compound, space group, case, theory, remark, formation energy from the elements [eV per atom]
MgCdCu4O6, Pmm2, -, SevenNet-0 (machine-learned potential), -, -0.98
Ti2SnPtSe8, "P2/m, No. 10", -, PET-MAD-S 1.6 (machine-learned potential), doubtful: it includes the strain energy of another functional's geometry, -0.80
SnGeSeTe, R-3m, R-3m order with 38% unlike pairs, PBEsol, -, -0.25
In3AsS3, Cm, -, LDA, doubtful: it includes the strain energy of another functional's geometry, -0.45
Pt2Mg3, "P-3m1, No. 164", -, r2SCAN, -, -0.75
LiTlO, "Pmmn, No. 59", -, HSE06, -, -1.19
Mg4Pd3Cu, "Cmcm, No. 63", -, optPBE-vdW, doubtful: it includes the strain energy of another functional's geometry, -0.59
Ga3PAs2, "C2/m, No. 12", "C2/m ordering, 50% unlike pairs", LDA, doubtful: it includes the strain energy of another functional's geometry, -0.07
La2RhGa4Ge2, "I4/mmm, No. 139", -, MACE-MPA-0 (machine-learned potential), -, -0.69
Sn5Se5S, "Cm, No. 8", -, PBEsol, -, -0.41
Mo3Se4Te2, "P3m1, No. 156", -, rev-vdW-DF2, -, -0.51
TaNbW4Mo2, "P-4m2, No. 115", -, AM05, doubtful: it includes the strain energy of another functional's geometry, -0.08
Fe5CoNi6, "Cmmm, No. 65", -, PET-OMat-S (machine-learned potential), -, -0.06
TiPtPb, "F-43m, No. 216", -, SCAN+rVV10, -, -0.77
IrSb, "F-43m, No. 216", -, PBEsol, -, 0.33
Y3InN, Pm-3m, -, r2SCAN, doubtful, -1.22